First-principles data

| Crystal | Space group | Theory | Remark | Total energy with respect to the Pa3̄ structure [meV/atom] |
|---|---|---|---|---|
| stishovite (silica) | - | LDA | doubtful: it includes the strain energy of another functional's geometry | -350.6 |
| carbon dioxide phase III | - | HSE06+D3 | - | 7.18 |
| P | Pm-3m | rev-vdW-DF2 | - | -796.4 |
| monoclinic molybdenum dioxide | C2/m | BLYP | doubtful: it includes the strain energy of another functional's geometry | -59.49 |
| tetragonal zinc peroxide | P4₂/mnm | TPSS | doubtful: it includes the strain energy of another functional's geometry | 530.2 |
| fcc gallium | - | MACE-MPA-0 (machine-learned potential) | - | -16.50 |